First-principles data

crystal & system & method & shortest bond from adsorbate Zn to surface Rh [Å] & shortest bond from adsorbate N to surface Rh [Å] & longest C-N bond length within the adsorbate [Å] & C-C bond length within the adsorbate [Å] & Zn-N bond length within the adsorbate [Å] \\
\hline
Zn(Me-amd) adsorbed on Rh(111) & Me-amd: N,N'-dimethylacetamidinate & rev-vdW-DF2 & 2.47 & 2.06 & 1.47 & 1.51 & 2.18 \\